Computed values

Formula  System  Functional  Remark  Result
the reaction CH3CNCH3* → CH3CNCH2* + H* on Al/Cu-terminated θ-CuAl2(101)  -  r²SCAN+rVV10//rev-vdW-DF2  not checked against measurements  energy of reaction with all species adsorbed separately 0.28 eV
reaction Zr(CH3O)* + H* → Zr* + CH3OH* on Si-terminated ZrSi2(021) (axes c < a < b)  -  rev-vdW-DF2  this method puts whole depositions too far uphill  energy of reaction with all species adsorbed separately 1.92 eV
Mo(NH<sub>3</sub>)(PF<sub>3</sub>)* dissociation to Mo(NH<sub>2</sub>)(PF<sub>3</sub>)* and H* on the Mo/N termination of β-Mo<sub>2</sub>N(001)  -  rev-vdW-DF2  this method puts whole depositions too far uphill  energy of reaction with all species adsorbed separately -1.15 eV
decomposition of CH<sub>3</sub>OH* to CH<sub>2</sub>OH* and H* on the Sc/Si-terminated (010) surface of ScSi indexed with c < a < b  -  rev-vdW-DF2  not checked against measurements  energy of reaction with all species adsorbed separately -0.02 eV
surface reaction SiCHCH<sub>2</sub>* → CH<sub>2</sub>CH* + Si* over η2-CuAl(001) (Al/Cu termination, b < c < a setting)  -  optB88-vdW//rev-vdW-DF2  not checked against measurements  energy of reaction with all species adsorbed separately -0.34 eV
the reaction CH3C(N)NC* → CH2C(N)NC* + H* on Al/Ru-terminated RuAl(110)  -  r²SCAN+rVV10//rev-vdW-DF2  not checked against measurements; the slab's lower magnetic state isn't used  energy of reaction with all species adsorbed separately 0.03 eV
(100) germanium with a 2×1 dimer reconstruction and every dimer atom singly H-terminated  etch step (*Ge)2(*GeH)Ge• + F2(g) → (*Ge)2(*GeH)GeF + F(g) (the dangling bond taking F from F2), 1.28 nm² supercell  rev-vdW-DF2//r²SCAN+rVV10  not checked against measurements; other bonds change too  net energy change from isolated reactants to isolated products -2.69 eV; E(adsorbed products) − E(separated reactants) -6.22 eV; desorption energy of the gas-phase product 3.54 eV
clean TiN(111) surface with titanium termination  etch step Cl2(g) → 2 Cl (each on 3 Ti) (Cl2 breaking its Cl-Cl bond), surface unit cell of 0.93 nm²  r²SCAN+rVV10  not checked against measurements; its electronic state is in doubt; r2SCAN+rVV10's magnetism here may be an artefact  ΔE<sub>rxn</sub> (separated reactants → product) -8.04 eV
densified amorphous SiO2  reaction Si-O + HCl → Si-Cl + H-O of one molecule with one Si-O bond, lowest found in a search over such bonds  r²SCAN+rVV10  this method missed its lab check on reaction energies; the glass is a bond-switching model  reaction energy ΔE referenced to the isolated molecule and the bare glass, negative if favorable -0.31 eV
surface step Al(CH<sub>3</sub>)<sub>3</sub>(ads) → Al(CH<sub>3</sub>)<sub>2</sub>(ads) + CH<sub>3</sub>(ads) on Al/Ir-terminated IrAl(110) with a preadsorbed CH<sub>3</sub> coverage of 7.8 nm⁻²  1.02 nm² surface supercell  optB88-vdW//rev-vdW-DF2  this method puts whole depositions too far uphill; an adsorbed state may be short-lived  energy of reaction with all species adsorbed separately 1.46 eV
reaction Ni(tmeda)Cl* + Al(CH3)2Cl2* → Ni(tmeda)(CH3)Cl* + Al(CH3)Cl2* on Al-terminated Ni2Al3(10-11)  tmeda: tetramethylethylenediamine  optB88-vdW//rev-vdW-DF2  this method puts whole depositions too far uphill; a bond is so stretched that an adsorbate may be little more than its pieces  energy of reaction with all species adsorbed separately 0.07 eV
reaction Ti(cyclo[CCHCHCHCH])(CH3)2(Cp)* → Ti(CH3)2(Cp)* + cyclo[CCHCHCHCH]* on Si-terminated TiSi(210) (axes b < c < a)  -  RPBE//rev-vdW-DF2  this method puts whole depositions too far uphill; an adsorbate's ring lies on the surface, and has nearly left its metal  energy of reaction with all species adsorbed separately -0.52 eV
Pd(111) bearing 1.0 terrace Cl per nm²  etch step *Pd + *Cl → PdCl(g) (the Pd is an adatom, and takes Cl from the terrace), surface unit cell of 1.05 nm²  r²SCAN+rVV10  not checked against measurements; r2SCAN+rVV10's magnetism here may be an artefact; the open-shell product is less sure  ΔE to the separated products 3.39 eV; product desorption energy 3.34 eV; energy cost of releasing the gaseous product from its lowest adsorbed form found 3.43 eV
Al(CH<sub>3</sub>)<sub>2</sub>Cl* → Al(CH<sub>3</sub>)Cl* + CH<sub>3</sub>* on aluminum-terminated D0₂₃-phase ZrAl<sub>3</sub>(110)  -  optB88-vdW//rev-vdW-DF2  this method puts whole depositions too far uphill  energy of reaction with all species adsorbed separately -0.05 eV
glassy Al<sub>3</sub>O<sub>3</sub>N  reaction Al-N + HCl → Al-Cl + H-N of one molecule with one Al-N bond, lowest value found among bonds of this type  rev-vdW-DF2 on r²SCAN+rVV10 geometries  the same calculation in r2SCAN+rVV10 missed its lab check on reaction energies; a learned potential made the glass; the search is unsure in glasses with a metal; includes a lasting rearrangement of the glass  reaction energy ΔE referenced to the isolated molecule and the bare glass, negative if favorable 0.09 eV
SiO<sub>2</sub> (amorphous, Si:OH = 6:1, model formula Si<sub>36</sub>O<sub>75</sub>H<sub>6</sub>)  reaction Si-O + CH3OH → Si-OCH3 + H-O of one molecule with one Si-O bond, breaking one 1.63 Å bond, chosen for its low saddle-point energy, between an attacked Si with 4 O ligands and a leaving O linking 2 Si at an angle of 138°  PBE0-D3(BJ) on r²SCAN+rVV10 geometries  the same calculation in r2SCAN+rVV10 missed its lab check on reaction energies; the glass is a bond-switching model  reaction energy ΔE referenced to the isolated molecule and the bare glass, negative if favorable -0.38 eV